DFT results

| crystal | space group | method | Sc–As nearest-neighbor distance [Å] | shortest As–As bond length [Å] | La–As nearest-neighbor distance [Å] |
|---|---|---|---|---|---|
| As$_5$La$_3$Sc | P6$_3$/mcm | r²SCAN | 2.74 | 3.03 | 3.04 |